Simulation summary

compound, symmetry, theory, result, experimental value
TaNiPdPt, I-4m2, DFT-r2SCAN, real permittivity ε′ at 633 nm 19; ε2 at 633 nm 27, -
Y7PBr12, R-3, r2SCAN+rVV10, formation enthalpy -2.0 eV/atom, -
CaIr4Bi12, Im-3, r2SCAN+rVV10, volume per atom 27 Å^3/atom, -
HfSc2C2, No. 166, DFT-r2SCAN, formation enthalpy -0.8 eV/atom, -
In5As3S3, No. 25, DFT-HSE06, calculated energy gap 1.0 eV, -
Ag2BaSiTeSe3, No. 1, r2SCAN+rVV10, m* of holes at 15° from the normal to (001) 0.27 m0; hole mass mh at 19° off the b-axis 0.34 m0; effective mass of holes at an angle of 17° to [10−1] 0.61 m0, -
CuSO4, No. 11, r2SCAN+rVV10 shifted to the HSE06 gap, long-wavelength limit of the optical refractive index n∞ 1.73; optical permittivity ε_opt 2.99; index of refraction n for 589 nm light 1.77; zero-frequency electronic birefringence Δn(0) 0.210; birefringence at 589 nm 0.241; Abbe number Vd 25, "CuSO4 (hydrocyanite, orthorhombic): refractive index 1.733 (at 589 nm, single value listed)"
Cu3BaNa4F12, No. 204, DFT-r2SCAN, E above hull 25 meV atom⁻¹; cohesive energy per atom 4.07 eV/atom; ρ 4.17 g/cm3, -